According to B2GP-PLYP-D3(BJ)//ωB97X-D3(BJ), the gas-phase dissociative ionization e⁻ + InMeF2 → InF2⁺ + CH3 + 2 e⁻ (remark: not checked against measurements) has a thermodynamic threshold energy at 0 K of 11.72 eV.